Calculated properties

| compound | space group | functional | remark | lowest plasmon energy (best-conducting or mean polarization) [eV] |
|---|---|---|---|---|
| B2 zirconium cobalt | - | r²SCAN, for the best-conducting or the mean polarisation | above a zero of ε1 at 1.28 eV that is too damped to count | 14.19 |
| orthorhombic Ag3 Sr4 Zn1 | #25 | r²SCAN, for the best-conducting or the mean polarisation | - | 4.30 |
| Ruddlesden-Popper Sr3Mo2O7 | #139 | r²SCAN, for the best-conducting or the mean polarisation | - | 1.01 |
| Nb2CP | P63/mmc | r²SCAN, for the best-conducting or the mean polarisation | above a zero of ε1 at 1.72 eV that is too damped to count | 22.08 |
| Sr2SnBi2 | P4/mbm | r²SCAN+rVV10, for the best-conducting or the mean polarisation | above a zero of ε1 at 0.83 eV that is too damped to count | 11.07 |
| orthorhombic Mo1 Ta2 Ti1 | #71 | r²SCAN+rVV10, for the best-conducting or the mean polarisation | above a zero of ε1 at 2.20 eV that is too damped to count | 10.62 |
| tetragonal In2 La4 O1 | #139 | r²SCAN, for the best-conducting or the mean polarisation | above a zero of ε1 at 0.17 eV that is too damped to count | 10.87 |
| tetragonal Fe6 Ir1 Si1 | #123 | r²SCAN, for the best-conducting or the mean polarisation | above a zero of ε1 at 7.28 eV that is too damped to count | 17.64 |
| orthorhombic Mo5 Nb1 | #65 | r²SCAN, for the best-conducting or the mean polarisation | above a zero of ε1 at 2.09 eV that is too damped to count | 11.19 |
| orthorhombic Bi1 Ga1 Sn1 | #62 | r²SCAN+rVV10, for the best-conducting or the mean polarisation | - | 13.56 |
| rhombohedral Fe2 Ni15 Y2 | #166 | r²SCAN, for the best-conducting or the mean polarisation | - | 8.71 |
| orthorhombic Bi3 Ca7 O2 | #65 | r²SCAN, for the best-conducting or the mean polarisation | above a zero of ε1 at 1.22 eV that is too damped to count | 9.01 |
| rhombohedral Bi1 Mg3 Pd4 | #166 | r²SCAN, for the best-conducting or the mean polarisation | above a zero of ε1 at 8.76 eV that is too damped to count | 11.37 |
| FeRh4Ga3 | P4/mmm | r²SCAN, for the best-conducting or the mean polarisation | above a zero of ε1 at 0.43 eV that is too damped to count | 19.17 |
| orthorhombic As1 Nd4 Te3 | #65 | r²SCAN+rVV10, for the best-conducting or the mean polarisation | above a zero of ε1 at 1.82 eV that is too damped to count | 15.42 |
| Ta6Fe7 | R-3m | r²SCAN+rVV10, for the best-conducting or the mean polarisation | above a zero of ε1 at 1.14 eV that is too damped to count | 21.42 |
| TiPd2Al3 | P4/mmm | r²SCAN, for the best-conducting or the mean polarisation | above a zero of ε1 at 2.75 eV that is too damped to count | 17.93 |
| hexagonal dihafnium sulfide | #194 | r²SCAN, for the best-conducting or the mean polarisation | above a zero of ε1 at 0.55 eV that is too damped to count | 19.60 |
| hexagonal Bi3 Ho10 In3 | #189 | r²SCAN+rVV10, for the best-conducting or the mean polarisation | above a zero of ε1 at 0.13 eV that is too damped to count | 13.48 |
| hexagonal Ga1 Mn6 Sn5 Zr1 | #187 | r²SCAN, for the best-conducting or the mean polarisation | above a zero of ε1 at 0.32 eV that is too damped to count | 15.37 |
| trigonal Al1 Mn3 V2 | #164 | r²SCAN, for the best-conducting or the mean polarisation | above a zero of ε1 at 1.14 eV that is too damped to count | 16.08 |
| Sc6CoSb2 | P-62m | r²SCAN+rVV10, for the best-conducting or the mean polarisation | above a zero of ε1 at 0.46 eV that is too damped to count | 14.88 |
| Ti3NbAl2 | P-3m1 | r²SCAN+rVV10, for the best-conducting or the mean polarisation | above a zero of ε1 at 0.80 eV that is too damped to count | 6.62 |
| TiCoGa5 | P4/mmm | r²SCAN, for the best-conducting or the mean polarisation | above a zero of ε1 at 1.44 eV that is too damped to count | 15.37 |